First-principles data

* wurtzite AlN (space group P63mc), K on Al's site, charge -1, spin 1/2, about Cs symmetry, nucleus: K with 5 N at 2.29 to 3.10 Å, part of the defect, 2.29 Å from the atom with the most spin: PBEsol on HSE06 geometries quadrupole coupling eQVzz/h of ³⁹K 5.77 MHz, net spin on the atom (in its Voronoi cell) 0.052 electrons